Computed values

Q: What does DFT (r2SCAN) give for orthorhombic La₃Pt₄Ge₄ (Immm)?
A: The avg. Bader vol. (La) is 21.5 Å^3, the avg. Bader vol. (Pt) is 24.2 Å^3 and the avg. Bader vol. (Ge) is 18.6 Å^3.

Task: estimate the DFT (r2SCAN) result for monoclinic BaSr₂F₈ (Cm).
Answer: avg. Bader vol. (Ba) 23.3 Å^3, avg. Bader vol. (Sr) 16.5 Å^3 and avg. Bader vol. (F) 14.9 Å^3